Sc2Ti2O7 [P-1, No. 2] was studied in r2SCANh, where its electronic part of the relative permittivity (ε_el) equals 4.95, its minimum optical phonon frequency at q = 0 equals 131 cm⁻¹ and its highest Γ-point phonon frequency including LO–TO splitting equals 829 cm⁻¹.